Simulation summary

* underdense amorphous InGaZnO$_4$ of density 5.24 g/cm³, Zn atom (bonded to 4 O; 3.06 Å from the defect) at an O vacancy holding one H (charge -1; as H on metal; the missing O was bonded to 2 In and 2 Zn; nearest metals In at 1.7 Å, Zn at 1.8 Å, In at 2.1 Å, Zn at 2.3 Å and Ga at 3.4 Å): HSE06 on r2SCAN geometries (remark: such values missed their lab check; a learned potential made the glass; it may ionize in a larger cell; metals trap two of the electrons, and in HSE06 such forms are almost never as stable as charge +1) ⁶⁷Zn quadrupole coupling C_Q (eQV_zz/h) -11.2 MHz
* amorphous ternary oxide containing indium and zinc in a mole ratio of 1 to 3, Zn atom (bonded to 4 O at 1.91 to 1.99 Å), defect-free, quenched sample 1: r2SCAN (remark: such values missed their lab check; a learned potential made the glass) ⁶⁷Zn quadrupole coupling C_Q (eQV_zz/h) -11.2 MHz, quadrupolar asymmetry parameter η$_Q$ 0.89